Computed values

D03 Ta3W (space group Fm-3m) was studied in rSCAN, where its volume equals 17.4 Å³ per atom. Within DFT (PBEsol), Ga5AlP6 (space group Cm) is found to have a lattice constant a of 6.665 Å, a lattice constant b of 11.54 Å, a lattice constant c of 6.665 Å, a density of 3.857 g/cm³, a mean distance to the nearest neighbour of 2.355 Å and a β of the conventional cell of 109.5 °. A gallium-on-silicon substitution (Ga_Si) (site 3 of 3) in ordered Ge0.5Si1.5C3 (space group Cm) (8.33% Ga substitution) was studied in GFN1-xTB (tight binding), where its density of states within about 0.4 eV of the Fermi level equals 0.193 states/eV per atom. A (100) film of ScIn3Te4 (about 8 Å thick, with Se for the outermost Te) was studied in PW91, where its electron affinity equals 4.64 eV. A (111)-oriented surface of antifluorite K2S (8.6 Å slab) was studied in PW91 (remark: doubtful: it includes the strain energy of another functional's geometry), where its surface energy equals 0.17 J/m². A (11-20)-oriented surface of ScZnInO4 (space group R3m) (3.4 Å slab) was studied in DFT (PBE), where its ionization potential equals 5.70 eV. Cu2AgTeS3Cl (space group Cm) was studied in PET-OMat-S+D3(BJ) (machine-learned potential), where its shear modulus (Hill average) equals 18.62 GPa, its Young's modulus (Hill average) equals 50.24 GPa, its highest zone-centre vibration of the computed cell equals 347.7 cm⁻¹, its energy of mixing from Cu3TeS3Cl and Ag3TeS3Cl in the R3m structure equals -3.867 meV/atom, its Poisson's ratio (Hill average) equals 0.349 and its longitudinal speed of sound in a polycrystal equals 4.027 km/s. Within r2SCAN meta-GGA, W3MoTe7Se (space group Pm) (remark: doubtful: it includes the strain energy of another functional's geometry) is found to have an energy of mixing from W3MoTe8 and W3MoSe8 in the Pm structure of 15.94 meV/atom.